Computed values

## Si vacancy near the interface of HfO$_{2}$/SiO$_{2}$ on (001)-oriented Si, on the Si side, 3.0 Å from interface 1 (SiO$_{2}$ on the top (001) face of Si), site with 4 Si nearest neighbors
HSE06 results
remark: one site in one model; a nearby site is lower; a lower state of another sort isn't counted; not converged with the cell's size; this method missed its lab check
(+1/0) charge transition level above the Si VBM: 0.10 eV
thermodynamic transition level (+1/0), energy below the conduction band minimum of Si: 1.02 eV
E$_{t}$ − E$_{v}$ (+1/0), a-SiO$_{2}$: 4.07 eV
E$_{CBM}$(a-SiO$_{2}$) − ε(+1/0): 3.41 eV
E$_{t}$ − E$_{v}$ (+1/0), a-HfO$_{2}$: 3.31 eV
E$_{CBM}$(a-HfO$_{2}$) − ε(+1/0): 2.25 eV

## Si-site vacancy near SiO$_{2}$ on Si(001), model #2, 2.7 Å on the silicon side of interface no. 1
HSE06 results
remark: one site in one model; one charge is only metastable; includes a wider rearrangement of the stack; its rebonding leaves an atom further out short of a bond; this method missed its lab check
(+2/+1) charge transition level above the Si VBM: -0.17 eV